First-principles data

* tetragonal PdWTiHf in No. 99: SevenNet-0 (machine-learned potential) (remark: without LO-TO splitting) maximum zone-center phonon frequency (no LO-TO splitting) 216 cm⁻¹